Calculated properties

Within HSE06, BiCuS2 (R-3m) is found to have a formation enthalpy of -0.2 eV/atom. In experiments on BiCuS2 (Pnma), the formation enthalpy is -138.2 kJ/mol, or -0.3581 eV/atom (298 K, EMF).

ScAgS2 (Pbcn, no. 60) was studied in r²SCAN+rVV10, where its formation enthalpy equals -1.4 eV/atom.

Al2BeHgTe5 (P1, no. 1) was studied in r2SCAN, where its formation enthalpy equals -0.5 eV/atom.

Within optB86b-vdW, HfTeI (P-1) is found to have a formation enthalpy of -0.8 eV/atom.

Within r2SCAN, InKI2 (P4/mmm, no. 123) is found to have a formation enthalpy of -1.1 eV/atom.

Within r2SCAN, AlPtIrLi (R3m, no. 160) is found to have a formation enthalpy of -0.8 eV/atom.

Hf2RbSbS3 (Pm, no. 6) was studied in PBE, where its formation enthalpy equals -1.3 eV/atom.

SnPdK (P4/nmm, no. 129) was studied in r2SCAN, where its formation enthalpy equals -0.4 eV/atom.

Within r2SCAN, magnesium germanium nitride (I-42d, no. 122) is found to have a formation enthalpy of -0.7 eV/atom.

Within r2SCAN, ZnNiGe (F-43m, no. 216) is found to have a formation enthalpy of -0.2 eV/atom.

CaC2-type yttrium dicarbide was studied in r²SCAN+rVV10, where its formation enthalpy equals -0.4 eV/atom. When it is measured, the formation enthalpy is -105 kJ/mol (298 K, solid-state galvanic cell).

AlPt2Sc (Fm-3m, no. 225) was studied in r2SCAN, where its formation enthalpy equals -1.2 eV/atom.

BaCsAs (F-43m, no. 216) was studied in r²SCAN+rVV10, where its formation enthalpy equals -0.8 eV/atom.

Within r2SCAN, InZn2Y (Fm-3m, no. 225) is found to have a formation enthalpy of -0.3 eV/atom.

Within r2SCAN, K3Na3NO2Br5 (Cm, no. 8) is found to have a formation enthalpy of -1.6 eV/atom.

Within r2SCAN, Zr2N (P42/mnm, no. 136) is found to have a formation enthalpy of -1.4 eV/atom.

Within r²SCAN+rVV10, thallium tellurite (Pna21, no. 33) is found to have a formation enthalpy of -1.0 eV/atom.

lead cyanamide (Pnma, no. 62) was studied in r²SCAN+rVV10, where its formation enthalpy equals 0.0 eV/atom.

Within r2SCAN, LaBO3 (Pnma) is found to have a formation enthalpy of -3.3 eV/atom.

Within r2SCAN, NiVP (Pnma, no. 62) is found to have a formation enthalpy of -0.8 eV/atom.

Within r2SCAN, ErInTe2 (R-3m) is found to have a formation enthalpy of -1.1 eV/atom.

AuNa3 (P63/mcm, no. 193) was studied in r2SCAN, where its formation enthalpy equals -0.1 eV/atom.

Within r2SCAN, KNbWO6 (Cm) is found to have a formation enthalpy of -2.6 eV/atom.

NaPdH (P213) was studied in r2SCAN, where its formation enthalpy equals -0.2 eV/atom.